{"compound": "bare W(110) versus amorphous Si3N4 with 4.3 NH2 and 4.3 NH per nm²", "system": "initial uptake of bis(cyclopentadienyl)dimethylhafnium after the inhibitor (dimethylamino)trimethylsilane (100 Pa; a full layer wherever it stays), precursor at 10 Pa", "method": "transition-state theory on r²SCAN+rVV10 (no better than guessing on published processes)", "remark": "this method missed its lab check on sticking probabilities; first steps on ideal surfaces, not a film's selectivity; one patch of a glass that a learned potential made; the limits are for a further step that takes 1 s or no time; the slab has a lower form; this approach missed its lab check on selectivity; uptake on W(110) is rough", "lower limit of log_10[R_uptake(W(110))/R_uptake(Si3N4)] at 350 °C": -11.1, "upper bound of log_10(r_W(110)/r_Si3N4), r = uptake rate, at 350 °C": -9.6}